| Crystal | Space group | System | Theory | Result | measured |
|---|---|---|---|---|---|
| In2ZrF6 | C2/m | - | GGA-PBEsol | unit-cell parameter a 7.020 angstrom; lattice constant b 7.730 angstrom | - |
| TaCo6Al5 | Cmmm, #65 | - | GGA-PBEsol | unit-cell parameter a 4.066 angstrom; lattice constant b 12.18 angstrom; c-axis lattice parameter 5.717 angstrom | - |
| damiaoite (PtIn2) | - | Ta_In center, 12.5% Ta-doped | r²SCAN | unit-cell parameter a 6.377 angstrom; average of the 4 shortest interatomic distances from the doping site 2.615 angstrom; volume change per atom -1.281 % | - |
| Ba2CdPoO6 | Fm-3m | F substituting for O, 1 in 24 | r²SCAN | unit-cell parameter a 8.578 angstrom; average of the 2 shortest interatomic distances from the doping site 2.240 angstrom; volume change per atom 1.361 % | - |
| Ca2Au8Sn | P-1, #2 | - | GGA-PBEsol | unit-cell parameter a 4.977 angstrom; lattice constant b 5.663 angstrom; c-axis lattice parameter 8.435 angstrom | - |
| FeIr3 | Pm-3m, #221 | - | r²SCAN | unit-cell parameter a 3.811 angstrom | a = 3.792 Å (chengdeite) |
| Ti5In3 | Cmmm, #65 | Sn_In center (next to 4 In and 8 Ti), 1 out of 12 | r²SCAN | unit-cell parameter a 8.470 angstrom; lattice constant b 8.467 angstrom; c-axis lattice parameter 4.147 angstrom; average of the 12 shortest interatomic distances from the doping site 3.008 angstrom; volume change per atom 0.058 % | - |
| platinum pernitride | Pa-3, #205 | Se_Pt center, 1 out of 16 | r²SCAN | unit-cell parameter a 4.838 angstrom; average of the 6 shortest interatomic distances from the doping site 2.164 angstrom; volume change per atom 1.084 % | - |
| Mo3ReS4Se4 | Pmm2, #25 | - | r²SCAN+D3(BJ) | unit-cell parameter a 3.216 angstrom; lattice constant b 12.69 angstrom; c-axis lattice parameter 5.633 angstrom | - |
| Fe2Co2PtNi7 | P4/mmm | Ag substituting for Pt, 1 in 4 | r²SCAN | unit-cell parameter a 3.550 angstrom; c-axis lattice parameter 10.70 angstrom; average of the 12 shortest interatomic distances from the doping site 2.577 angstrom; volume change per atom 0.129 % | - |
| MgNi2O4 | C2/m, #12 | - | r²SCAN | unit-cell parameter a 10.01 angstrom; lattice constant b 5.806 angstrom; c-axis lattice parameter 5.823 angstrom | - |
| CuAuSn | I4/mmm, #139 | - | r²SCAN | unit-cell parameter a 4.120 angstrom; c-axis lattice parameter 12.79 angstrom; volumetric mass density 11.60 g/cm³; mean NN distance 2.685 angstrom; closest atom–atom distance 2.655 angstrom | - |
| Hf3Zr3C4N2 | P-3m1, #164 | B_N center, 1 out of 6 | r²SCAN | unit-cell parameter a 3.292 angstrom; c-axis lattice parameter 16.12 angstrom; average of the 6 shortest interatomic distances from the doping site 2.359 angstrom; volume change per atom 0.963 % | - |
| Hf3TiSe5Te3 | P3m1, #156 | Cl_Se center (site 5 of 5), 20% Cl-doped | r²SCAN+D3(BJ) | unit-cell parameter a 3.736 angstrom; c-axis lattice parameter 25.60 angstrom; average of the 3 shortest interatomic distances from the doping site 2.657 angstrom; volume change per atom -2.115 % | - |
| CdInPSe | - | (11-20)-cut slab, ≈8-Å-thick layer, indices in the ordered crystal's lattice basis | GGA-PBEsol | unit-cell parameter a 7.284 angstrom; lattice constant b 7.372 angstrom; mean NN distance 2.529 angstrom; vertical distance between the top and bottom atoms 6.794 angstrom | - |
| Al4Ti3C6 | R-3m, #166 | - | r²SCAN | unit-cell parameter a 3.214 angstrom; c-axis lattice parameter 47.08 angstrom | - |
| fluorite-type PtAl2 | Fm-3m | Sb substituting for Pt, 1 in 16 | r²SCAN | unit-cell parameter a 5.938 angstrom; average of the 8 shortest interatomic distances from the doping site 2.809 angstrom; volume change per atom 1.723 % | - |
| U3Ga5 | Cmmm, #65 | Ge_Ga center (site 2 of 3), 5% Ge-doped | GGA-PBEsol | unit-cell parameter a 8.046 angstrom; lattice constant b 9.063 angstrom; c-axis lattice parameter 3.865 angstrom; average of the 12 shortest interatomic distances from the doping site 2.952 angstrom; volume change per atom 0.005 % | - |
| Hf2TiPd2Ni2Sb4 | P1, #1 | Ag_Ni center (site 1 of 2), 1 out of 6 | r²SCAN | unit-cell parameter a 4.128 angstrom; lattice constant b 6.748 angstrom; c-axis lattice parameter 7.700 angstrom; average of the 9 shortest interatomic distances from the doping site 2.810 angstrom; volume change per atom 1.820 % | - |
| Nb2W2Mo3C7 | P3m1, #156 | P_C center (site 1 of 7), 4.76% P-doped | r²SCAN | unit-cell parameter a 2.965 angstrom; c-axis lattice parameter 20.03 angstrom; average of the 6 shortest interatomic distances from the doping site 2.337 angstrom; volume change per atom 1.853 % | - |
| GaAl3PAs3 | P3m1, #156 | Sb_P center, 1 out of 4 | r²SCAN | unit-cell parameter a 4.000 angstrom; c-axis lattice parameter 13.15 angstrom; average of the 4 shortest interatomic distances from the doping site 2.593 angstrom; volume change per atom 2.342 % | - |
| In5P2AsSb2 | Cm | Se substituting for P, 1 in 6 | r²SCAN | unit-cell parameter a 7.593 angstrom; lattice constant b 22.10 angstrom; c-axis lattice parameter 4.432 angstrom; average of the 4 shortest interatomic distances from the doping site 2.772 angstrom; volume change per atom 1.921 % | - |
| Y2ZrInO | P4/mmm, #123 | - | r²SCAN | unit-cell parameter a 4.843 angstrom; c-axis lattice parameter 4.400 angstrom | - |
| 1T-HfTe2 | P-3m1 | Ni substituting for Hf, 1 in 9 | r²SCAN+rVV10 | unit-cell parameter a 3.949 angstrom; c-axis lattice parameter 6.754 angstrom; average of the 6 shortest interatomic distances from the doping site 2.684 angstrom; volume change per atom -1.345 % | - |
| InSbTe2 | R3m, #160 | Bi_Te center (site 1 of 2), 1 out of 14 | r²SCAN | unit-cell parameter a 4.343 angstrom; c-axis lattice parameter 24.01 angstrom; average of the 6 shortest interatomic distances from the doping site 3.194 angstrom; volume change per atom -2.414 % | - |
| In5Ga3Te4Se4 | Pm, #6 | - | r²SCAN+D3(BJ) | unit-cell parameter a 7.052 angstrom; lattice constant b 4.070 angstrom; c-axis lattice parameter 17.50 angstrom | - |
| V3B2 | P4/mbm, #127 | Cu_V center (6-fold site), 16.7% Cu-doped | r²SCAN | unit-cell parameter a 5.675 angstrom; c-axis lattice parameter 3.041 angstrom; average of the 6 shortest interatomic distances from the doping site 2.275 angstrom; volume change per atom 0.200 % | - |
| Ti3Pt2NiSi3 | P3m1, #156 | Ag_Pt center (site 1 of 2), 1 out of 8 | r²SCAN | unit-cell parameter a 4.082 angstrom; c-axis lattice parameter 10.02 angstrom; average of the 8 shortest interatomic distances from the doping site 2.564 angstrom; volume change per atom 0.396 % | - |
| ordered In0.75Ga0.25As | P3m1, #156 | - | r²SCAN | unit-cell parameter a 4.232 angstrom; c-axis lattice parameter 13.97 angstrom | - |
| SrPdCuGe2 | I-4m2, #119 | In_Ge center, 1 out of 10 | r²SCAN | unit-cell parameter a 4.377 angstrom; c-axis lattice parameter 10.26 angstrom; average of the 5 shortest interatomic distances from the doping site 2.755 angstrom; volume change per atom 2.297 % | - |
| Pd3Au2In2Sn | R3m | - | GGA-PBEsol | unit-cell parameter a 4.420 angstrom; c-axis lattice parameter 26.49 angstrom; volumetric mass density 11.80 g/cm³; mean NN distance 2.708 angstrom; closest atom–atom distance 2.628 angstrom | - |
| YCu4 | I4/mmm, #139 | - | r²SCAN | unit-cell parameter a 5.815 angstrom; c-axis lattice parameter 4.500 angstrom | - |